Computed values

trigonal ordered Zn0.875Hg0.125Se0.875Te0.125 (P3m1, #156), -1% uniaxial strain along [0001]
functional: DFT (r2SCAN)
calculated band gap: 0.73 eV